Simulation summary

1. hexagonal lanthana, vacancy–Si complex (VO–SiLa), charge +3, on the O site with 6 La at 2.73 Å and the O site with 4 La at 2.37 to 2.45 Å, atom: O with 1 Si at 1.66 Å and 3 La at 2.57 to 3.16 Å, 1.7 Å from the defect: r2SCAN ground-state Bader charge of O -1.57 e, change in O Bader charge relative to the perfect crystal -0.21 e
2. amorphous mixed oxide of indium, gallium and zinc in the atomic proportions 2:1:3, hydroxyl's H at interstitial H (charge +1): HSE06 on r²SCAN geometries (remark: such values missed their lab check, which had only other elements; a learned potential made the glass; some sites include a lasting rearrangement of the glass) site-averaged ²H NMR quadrupolar coupling magnitude C_Q (29 sites) 0.232 MHz, smallest absolute ²H quadrupole coupling constant C_Q among 29 sites 0.121 MHz, magnitude of the ²H NQCC C_Q, highest of 29 sites 0.309 MHz, 1σ dispersion in the magnitude of C_Q (e²qQ/h) for ²H over 29 sites 0.050 MHz, site-averaged ²H NMR quadrupolar coupling magnitude C_Q (8 sites whose oxygen is bonded to 2 indium and 1 zinc neighbours) 0.229 MHz, size of the quadrupole coupling C_Q of ²H, mean over the 3 sites where its O is bonded to 3 In 0.252 MHz
3. quartz (silica) in P3_221, vacancy–Ge complex (VO–GeSi), net spin 1 μB at charge -1 and 0 μB at charge -2: HISS + one-dimensional multiphonon theory with HSE06 coupling (remark: the same atoms are lower as another defect; the repulsion is overstated; such values missed their lab check badly, and real capture can be far faster) σn(T = 300 K) for direct multiphonon capture of an electron at a defect of charge -1 2.2e-22 cm²
4. amorphous mixed oxide of indium, gallium and zinc in the atomic proportions 1:4:1, O atom (bonded to 1 In and 2 Ga; 3.36 Å from the defect) at an O vacancy (charge +2; the missing O was bonded to 2 Ga and 1 Zn; nearest metals Ga at 1.9 Å, Zn at 2.1 Å, Ga at 2.6 Å, Ga at 3.4 Å and Ga at 3.4 Å): r2SCAN (remark: such values missed their lab check; a learned potential made the glass; includes a lasting rearrangement of the glass) ¹⁷O quadrupolar coupling constant C_Q 4.65 MHz, quadrupolar asymmetry parameter ηQ 0.71
5. nitrogen interstitial near the heterointerface of an amorphous Al2O3 film on amorphous InGaZn4O7, 1.7 Å into the amorphous InGaZn4O7 from interface 1, bonded to 1 Al + 2 O at charge +3, bonded to 1 O + 3 Zn at charge -1: HSE06 (remark: one site in one model; one charge is only metastable; the glass itself may hold the carrier; not converged with the cell's size; its depth differs with its charge; this method missed its lab check) vertical trap level ET − EV(a-InGaZn4O7) for charge +1 → +2 0.90 eV, reorganisation energy released in charge state +2 after vertical charge transition from +1 1.87 eV, total mass-weighted displacement, +2/+1 4.5 amu^½ Å
6. amorphous In-Zn mixed oxide with a molar In-to-Zn ratio of 1:5, O atom (bonded to 4 Zn; 2.92 Å from the defect) at an O vacancy holding one H (charge -1; as H on metal; the missing O was bonded to 4 Zn; nearest metals Zn at 1.7 Å, Zn at 1.8 Å, Zn at 1.9 Å, Zn at 2.1 Å and Zn at 3.2 Å): LAK on r²SCAN geometries (remark: such values missed their lab check; a learned potential made the glass; it may ionize in a larger cell; metals trap two of the electrons, and in HSE06 such forms are almost never as stable as charge +1) ¹⁷O quadrupolar coupling constant C_Q -1.35 MHz
7. the gas-phase dissociative ionization e⁻ + Sc(NH2)(OEt)2 → Sc(OEt)2 + NH2⁺ + 2 e⁻: CCSD(T)//ωB97X-D3(BJ) (remark: not checked against measurements) Eth (thermochemical, 0 K) 15.42 eV
8. gaseous Sc(NMe2)3, name: tris(dimethylamido)scandium: ωB97M-V//ωB97X-D3(BJ) weight of Sc-centered 4s orbitals in the relaxed anion's excess-electron orbital 36 %, weight of Sc-centered 3d orbitals in the relaxed anion's excess-electron orbital 30 %, proportion of the added electron's orbital lying outside the occupied shells of the free atoms at the optimized anion geometry 28 %, RMS radius of the excess-electron orbital in the relaxed anion 2.6 Å